DFT results

RuFeCoGa (F-43m) was studied in MACE-MPA-0 (machine-learned potential), where its G_H equals 89.24 GPa, its isotropic Young's modulus in the Voigt–Reuss–Hill (VRH) scheme equals 234.3 GPa, its elastic constant C11 equals 279.8 GPa, its elastic constant C12 equals 173.1 GPa, its elastic constant C44 equals 126.0 GPa and its ν_H equals 0.313.

Within MACE-MPA-0 (machine-learned potential), cubic CrPbF6 (Fm-3m, #225) is found to have a mean atomic volume of 21 Å³/atom.

Within HSE06, monoclinic Ge2Te5 (C2/m, #12) (+1.8% shear deformation between [100] and [010]) is found to have a calculated E_gap of 0.7 eV.

Within r2SCAN, monoclinic AgLaSrSe3 (C2/m, #12) is found to have a mean atomic volume of 28 Å³/atom.

Within PBEsol, hexagonal Nb2SSi (P63/mmc, #194) is found to have a mean atomic volume of 16 Å³/atom.

hexagonal V2Er (P6/mmm, #191) was studied in MS-PBEl, where its mean carrier speed at the Fermi energy equals 2.551 10⁵ m/s, its spin polarization near E_F equals -16.77 % and its maximum local spin moment equals 2.705 Bohr magnetons.

tetragonal La3GeN2 (I4/mmm, #139) was studied in WC, where its electronic density of states near the Fermi level (within about 0.2 eV) equals 0.677 states/eV per atom.

Within r2SCAN+rVV10, Ti2ZrSe2Te4 (P3m1) is found to have an electronic density of states near the Fermi level (within about 0.2 eV) of 0.483 states/eV per atom.

cubic PbGe3Te4 (Pm-3m, #221) was studied in r2SCAN, where its mean atomic volume equals 29 Å³/atom.

hexagonal YC (yttrium monocarbide) (P63/mmc, #194) was studied in HISS+SOC, where its mean atomic volume equals 17 Å³/atom.

Within r2SCAN, orthorhombic YAsTe (Pnma, #62) is found to have a calculated E_gap of 0.0 eV.

YCo2In (Pmma) was studied in PBEsol, where its electronic density of states near the Fermi level (within about 0.2 eV) equals 1.344 states/eV per atom, its spin polarization near E_F equals -54.84 % and its maximum local spin moment equals 1.304 Bohr magnetons.